Calculated properties

| formula | symmetry | functional | formation energy referenced to the Imm2 phases of In2GaAs3 and Al2GaAs3 [meV per atom] |
|---|---|---|---|
| Al3InGa2As6 | #1 | PBE | 5.380 |